Task: estimate the r2SCAN+rVV10 with HSE06 band edges result for a boron substitutional on arsenic in alpha-As$_2$Se$_3$ (Wyckoff site 4e with 3 Se neighbors at an average distance of 2.42 Å, chemical potentials set to those of the pure elements) (remark: not checked against measurements).
Answer: defect formation enthalpy with the Fermi energy at midgap 0.65 eV and ground-state defect charge for E$_F$ − E$_V$ = E$_g$/2 0.00 e